Ru₄NiAl₅ (No. 12) by r²SCAN => θ_D from the mean sound velocity 560.6 K
ScBi2O4Cl (P4/mmm) by PBEsol => θ_D from the mean sound velocity 318.2 K